Calculated properties

According to r2SCAN+rVV10, orthorhombic BiHg2Rb2 (space group No. 71) has an average interband ε₂ between 800 and 2500 nm of 3.4.
According to DFT-r2SCAN, hexagonal Al7Ir5Y6 (space group No. 193) has an average interband ε₂ between 800 and 2500 nm of 34.
According to DFT-r2SCAN, LiRu2Ga3 (space group Cmmm) has an average interband ε₂ between 800 and 2500 nm of 15.
At the DFT-r2SCAN level, orthorhombic PdNi3Zr4 (space group No. 25) shows an average interband ε₂ between 800 and 2500 nm of 44.
According to DFT-r2SCAN, tetragonal PdCaSi3 (space group No. 107) has an average interband ε₂ between 800 and 2500 nm of 41.
According to DFT-r2SCAN, Th2PbC (space group R-3m) has an average interband ε₂ between 800 and 2500 nm of 23.
According to DFT-r2SCAN, rhombohedral Sn2Fe3S2 (space group No. 166) has an average interband ε₂ between 800 and 2500 nm of 17.
According to DFT-r2SCAN, orthorhombic InPtPd2 (space group No. 59) has an average interband ε₂ between 800 and 2500 nm of 39.
At the DFT-r2SCAN level, orthorhombic GaSc2P (space group No. 63) shows an average interband ε₂ between 800 and 2500 nm of 10.
According to DFT-r2SCAN, Ag2CuGaSe4 (space group I-4) has an average interband ε₂ between 800 and 2500 nm of 14.
At the DFT-r2SCAN level, monoclinic PtRhSb4 (space group No. 14) shows an average interband ε₂ between 800 and 2500 nm of 18.
According to DFT-r2SCAN, orthorhombic CoLaC2 (space group No. 38) has an average interband ε₂ between 800 and 2500 nm of 15.
According to DFT-r2SCAN, tetragonal Co2Si3P (space group No. 115) has an average interband ε₂ between 800 and 2500 nm of 17.
At the DFT-r2SCAN level, Cu6Au5Si (space group Immm) shows an average interband ε₂ between 800 and 2500 nm of 48.
At the DFT-r2SCAN level, tetragonal Ga2ZnCu4Mg (space group No. 123) shows an average interband ε₂ between 800 and 2500 nm of 9.3.
At the DFT-r2SCAN level, Hf3Ir7Si4 (space group C2/m) shows an average interband ε₂ between 800 and 2500 nm of 26.
At the DFT-r2SCAN level, orthorhombic Co2NbB4 (space group No. 71) shows an average interband ε₂ between 800 and 2500 nm of 28.
At the r2SCAN+rVV10 level, orthorhombic BiRhBaSb (space group No. 63) shows an average interband ε₂ between 800 and 2500 nm of 25.
At the DFT-r2SCAN level, hexagonal AuNb4SiC2 (space group No. 187) shows an average interband ε₂ between 800 and 2500 nm of 47.
At the DFT-r2SCAN level, orthorhombic CoTmC2 (space group No. 38) shows an average interband ε₂ between 800 and 2500 nm of 15.
According to DFT-r2SCAN, tetragonal NiZrMg2 (space group No. 99) has an average interband ε₂ between 800 and 2500 nm of 31.
At the DFT-r2SCAN level, monoclinic Ge3Se4 (space group No. 12) shows an average interband ε₂ between 800 and 2500 nm of 15.
According to DFT-r2SCAN, orthorhombic Al3PdIr2Zr2Hf (space group No. 38) has an average interband ε₂ between 800 and 2500 nm of 27.
At the DFT-r2SCAN level, tetragonal ZrScGe (space group No. 129) shows an average interband ε₂ between 800 and 2500 nm of 27.